DFT results

## arsenopyrite (FeAsS)
DFT-r2SCAN results
density: 6.34 g/cm³
energy above competing phases: 5 meV/atom
cohesive energy: 3.86 eV/atom
lab value: density = 6.1 g/cm³ (arsenopyrite, specific gravity)

## Mg7CaSi8O24 (No. 1)
DFT-r2SCAN results
density: 3.19 g/cm³
energy above competing phases: 11 meV/atom
cohesive energy: 6.08 eV/atom

## yttrium cobalt silicide YCo2Si (No. 62)
DFT-r2SCAN results
density: 6.36 g/cm³
energy above competing phases: 139 meV/atom
cohesive energy: 4.96 eV/atom
states at Fermi level: 0.56 per eV per atom

## cobalt selenide Co9Se8 (No. 225)
DFT-r2SCAN results
density: 6.82 g/cm³
cohesive energy: 3.89 eV/atom
states at Fermi level: 0.53 per eV per atom